Computed values

RPBE on r2SCAN geometries predicts that La_Al in AlCTa2 (space group P6_3/mmc, no. 194) (remark: not checked against measurements) has a solution energy (against bulk La and bulk Al) of 3.34 eV.